{"formula": "Al(Me-amd)(CH3) adsorbed on Co(0001)", "case": "Me-amd: N,N'-dimethylacetamidinate", "xc": "r²SCAN+rVV10//rev-vdW-DF2", "remark": "the same calculation in rev-vdW-DF2 missed its lab check", "formation energy (against Al(s), CH4(g), NH3(g) and H2(g)) [eV]": 2.75}